Calculated properties

* BiSb2As [R3m]: r2SCAN+rVV10 unsigned quadrupole coupling constant (QCC) of As 37.5 MHz, highest-frequency As NQR line 18.8 MHz
* Ga2CuPdBa [P4/nmm]: r2SCAN unsigned quadrupole coupling constant (QCC) of Pd 76.9 MHz, highest-frequency Pd NQR line 23.1 MHz, electric field gradient Vzz at Cu -0.43 ×10²¹ V/m², copper electric field gradient (EFG) asymmetry parameter 0.00, unsigned quadrupole coupling constant (QCC) of Cu 2.28 MHz, highest-frequency Cu NQR line 1.14 MHz
* CaCu2GaS4 [I-42m]: r2SCAN unsigned quadrupole coupling constant (QCC) of Cu 11.4 MHz, highest-frequency Cu NQR line 5.72 MHz, electric field gradient Vzz at Ga 0.39 ×10²¹ V/m², gallium electric field gradient (EFG) asymmetry parameter 0.00, unsigned quadrupole coupling constant (QCC) of Ga 1.63 MHz, highest-frequency Ga NQR line 0.814 MHz
* Ag3KRb2As2 [R-3m]: r2SCAN+rVV10 unsigned quadrupole coupling constant (QCC) of As 27.3 MHz, highest-frequency As NQR line 13.7 MHz
* SnTi4P2S [P-6m2]: r2SCAN unsigned quadrupole coupling constant (QCC) of S 0.505 MHz, highest-frequency S NQR line 0.253 MHz
* Ni4TbAs2 [P4_2/mnm]: r2SCAN unsigned quadrupole coupling constant (QCC) of As 54.2 MHz, highest-frequency As NQR line 29.8 MHz
* NbTi3Zr [C2/m]: r2SCAN unsigned quadrupole coupling constant (QCC) of Nb 51.1 MHz, highest-frequency Nb NQR line 8.52 MHz
* CuNi2(PO4)2 [P-1]: r2SCAN+U unsigned quadrupole coupling constant (QCC) of Ni 15.0 MHz, highest-frequency Ni NQR line 7.51 MHz, electric field gradient Vzz at P -2.30 ×10²¹ V/m², phosphorus electric field gradient (EFG) asymmetry parameter 0.36
* ZnAuBa [Immm]: r2SCAN unsigned quadrupole coupling constant (QCC) of Zn 24.2 MHz, highest-frequency Zn NQR line 7.12 MHz
* IrNiLa [P-6m2]: r2SCAN unsigned quadrupole coupling constant (QCC) of Ni 20.8 MHz, highest-frequency Ni NQR line 10.4 MHz
* CdCuLi2F6 [C2/c]: r2SCAN+U unsigned quadrupole coupling constant (QCC) of Cu 141 MHz, highest-frequency Cu NQR line 71.6 MHz, electric field gradient Vzz at Cd 7.71 ×10²¹ V/m², cadmium electric field gradient (EFG) asymmetry parameter 0.01
* C17H16BrClN2Pt [P-1]: r2SCAN+rVV10 unsigned quadrupole coupling constant (QCC) of Cl 30.9 MHz, highest-frequency Cl NQR line 15.5 MHz
* RbBaSiO4H [P2_1]: r2SCAN unsigned quadrupole coupling constant (QCC) of Ba 77.8 MHz, highest-frequency Ba NQR line 41.0 MHz, electric field gradient Vzz at H 2.77 ×10²¹ V/m², hydrogen electric field gradient (EFG) asymmetry parameter 0.07, unsigned quadrupole coupling constant (QCC) of H 0.191 MHz, highest-frequency H NQR line 0.147 MHz
* Al2PtLaSi [I4mm]: r2SCAN unsigned quadrupole coupling constant (QCC) of Al 11.7 MHz, highest-frequency Al NQR line 3.43 MHz, electric field gradient Vzz at Si -1.05 ×10²¹ V/m², silicon electric field gradient (EFG) asymmetry parameter 0.00
* GaCuPtBa [R3m]: r2SCAN unsigned quadrupole coupling constant (QCC) of Cu 37.1 MHz, highest-frequency Cu NQR line 18.6 MHz, electric field gradient Vzz at Ga 12.8 ×10²¹ V/m², gallium electric field gradient (EFG) asymmetry parameter 0.00, unsigned quadrupole coupling constant (QCC) of Ga 53.1 MHz, highest-frequency Ga NQR line 26.6 MHz
* Hg2CdTe2S [Cmc21]: r2SCAN+rVV10 unsigned quadrupole coupling constant (QCC) of S 3.14 MHz, highest-frequency S NQR line 1.80 MHz
* Ni2CaTl3F9 [P-3m1]: r2SCAN+U unsigned quadrupole coupling constant (QCC) of Ni 0.231 MHz, highest-frequency Ni NQR line 0.116 MHz
* MgCaSiO4 [Pnma]: r2SCAN unsigned quadrupole coupling constant (QCC) of Mg 13.9 MHz, highest-frequency Mg NQR line 3.69 MHz, electric field gradient Vzz at Si -0.60 ×10²¹ V/m², silicon electric field gradient (EFG) asymmetry parameter 0.65
* TaCo3Ga2 [P-3m1]: r2SCAN unsigned quadrupole coupling constant (QCC) of Ga 2.24 MHz, highest-frequency Ga NQR line 1.12 MHz
* Rh2TaSr [P4/mmm]: r2SCAN unsigned quadrupole coupling constant (QCC) of Ta 385 MHz, highest-frequency Ta NQR line 82.5 MHz, electric field gradient Vzz at Rh -6.11 ×10²¹ V/m², rhodium electric field gradient (EFG) asymmetry parameter 0.00
* Pd3NiZrHf2As4 [Pm]: r2SCAN unsigned quadrupole coupling constant (QCC) of Ni 4.73 MHz, highest-frequency Ni NQR line 2.45 MHz
* C12H14I2N2Zn [C2/c]: r2SCAN+rVV10 unsigned quadrupole coupling constant (QCC) of Zn 8.03 MHz, highest-frequency Zn NQR line 2.38 MHz, electric field gradient Vzz at I 33.9 ×10²¹ V/m², iodine electric field gradient (EFG) asymmetry parameter 0.27, unsigned quadrupole coupling constant (QCC) of I 564 MHz, highest-frequency I NQR line 167 MHz
* OsMn3Ta2 [R-3m]: r2SCAN unsigned quadrupole coupling constant (QCC) of Mn 19.0 MHz, highest-frequency Mn NQR line 5.60 MHz
* Fe5MnMo2B2 [P4/mbm]: r2SCAN unsigned quadrupole coupling constant (QCC) of Mn 15.6 MHz, highest-frequency Mn NQR line 4.35 MHz, electric field gradient Vzz at B -0.33 ×10²¹ V/m², boron electric field gradient (EFG) asymmetry parameter 0.51, unsigned quadrupole coupling constant (QCC) of B 0.324 MHz, highest-frequency B NQR line 0.169 MHz
* Mg2SrNaF7 [Imma]: r2SCAN unsigned quadrupole coupling constant (QCC) of Sr 41.9 MHz, highest-frequency Sr NQR line 6.87 MHz
* In3Ag2PtY3 [P-62m]: r2SCAN unsigned quadrupole coupling constant (QCC) of In 98.3 MHz, highest-frequency In NQR line 16.3 MHz
* KS2AtO8 [C2/m]: r2SCAN unsigned quadrupole coupling constant (QCC) of S 9.07 MHz, highest-frequency S NQR line 4.67 MHz, electric field gradient Vzz at At -492 ×10²¹ V/m², astatine electric field gradient (EFG) asymmetry parameter 0.06
* Zr2BaF10 [C2/c]: r2SCAN unsigned quadrupole coupling constant (QCC) of Zr 21.1 MHz, highest-frequency Zr NQR line 5.84 MHz
* Zn6TiMg2 [P6/mmm]: r2SCAN unsigned quadrupole coupling constant (QCC) of Ti 15.2 MHz, highest-frequency Ti NQR line 3.26 MHz, electric field gradient Vzz at Zn -5.43 ×10²¹ V/m², zinc electric field gradient (EFG) asymmetry parameter 0.80, unsigned quadrupole coupling constant (QCC) of Zn 16.0 MHz, highest-frequency Zn NQR line 4.38 MHz
* CoSrF4 [Ama2]: r2SCAN+U unsigned quadrupole coupling constant (QCC) of Co 103 MHz, highest-frequency Co NQR line 22.1 MHz
* Pd2RhCaB [P4/mmm]: r2SCAN unsigned quadrupole coupling constant (QCC) of B 0.372 MHz, highest-frequency B NQR line 0.186 MHz
* Al6PtLa2 [P-3m1]: r2SCAN unsigned quadrupole coupling constant (QCC) of Al 6.59 MHz, highest-frequency Al NQR line 1.89 MHz